Q: What does RPBE give for an interstitial nitrogen atom next to a vacancy on the aluminum sublattice in Al1 Zr3 (space group Pm-3m, No. 221) (remark: not checked against measurements; probably only metastable against splitting into two defects)?
A: The formation energy above that of the most favorable N site, at the Zr-rich extreme where the formation energy of a native defect falls to zero is 1.89 eV, the formation energy above that of the most favorable N site, at the Al-rich extreme where the formation energy of a native defect falls to zero is 3.07 eV and the ΔEf relative to the most stable N site (midpoint chemical potentials) is 2.48 eV.

Task: estimate the RPBE result for an interstitial nitrogen atom next to a vacancy on the aluminum sublattice in Al3 Sc1 (space group Pm-3m, No. 221) (remark: not checked against measurements).
Answer: formation energy above that of the most favorable N site, at the Al-rich extreme where the formation energy of a native defect falls to zero 0.99 eV, formation energy above that of the most favorable N site, at the Sc-rich extreme where the formation energy of a native defect falls to zero 0.05 eV and ΔEf relative to the most stable N site (midpoint chemical potentials) 0.43 eV